Formula & Symmetry & Theory & Remark & Mixing enthalpy with respect to Pm LaHTeSe and Pm LaHTeS [meV atom⁻¹] \\
\hline
La2H2Te2SeS & #6 & PBEsol & doubtful: the cell and its end members may not have kept one structure & 16.74 \\